When orthorhombic La3P2Se (Immm) is calculated with GGA-PBEsol, the mean atomic volume is 26.9 Å^3/atom.
We ran PET-OMat-S (machine-learned potential) on tetragonal SnZn2Se4 (I-42m) and found that its bulk modulus K is 30 GPa.
When LaFe2Si2 (I4/mmm) is calculated with PBEsol+SOC, the electronic density of states near the Fermi level (within about 0.2 eV) is 0.687 states/eV per atom.
We ran HSE on tetragonal PtLa2O2 (I4/mmm) and found that its calculated lowest direct bandgap is 1.511 eV.
When trigonal K2CsF3 (P-3m1) is calculated with LDA (remark: doubtful: it includes the strain energy of another functional's geometry), the formation energy is -2.86 eV atom⁻¹.
When In4GaBAs6 (C222) is calculated with GGA-PBEsol, the minimum optical phonon frequency ω_min at the Γ point (imaginary modes negative) is 46.39 cm^-1.
When MgZn2O3 (P3m1) is calculated with GGA-PBEsol, the mean atomic volume is 11.8 Å^3/atom.
When V9Ti2Re (Cmmm) is calculated with GGA-PBEsol, the mean atomic volume is 13.6 Å^3/atom.
We ran HSE on rhombohedral CdThNAs (R-3m) (ε = +1.5% along [11-20], all other strain components zero) and found that its minimum optical phonon frequency ω_min at the Γ point (imaginary modes negative) is 62.45 cm^-1.
When tetragonal PtFeCaSi2 (I-4m2) is calculated with GGA-PBEsol, the formation energy is -0.78 eV atom⁻¹.
We ran GGA-PBEsol on rhombohedral TaNbC2 (R-3m) and found that its mean atomic volume is 11.0 Å^3/atom.
We ran LDA on cubic AlSrO3 (Pm-3m) and found that its mean atomic volume is 10.5 Å^3/atom.